Task: estimate the rev-vdW-DF2 result for the neutral Hf self-interstitial in hafnium molybdenum carbide (Hf2Mo2C3) [P-1] (35-atom simulation cell, with respect to the elemental phases) (remark: doubtful: it includes the strain energy of another functional's geometry).
Answer: formation enthalpy 6.81 eV